Simulation summary

PBE+D3(BJ) gives an atomically thin sheet of MoSSe in Cm, no. 8 (thickness of 2 layers) an energy of cleavage of 0.56 J/m2.
r²SCAN+D3(BJ) predicts that an atomically thin sheet of 2H-stannic sulfide (thickness of 2 layers) has an energy of cleavage of 0.30 J/m2.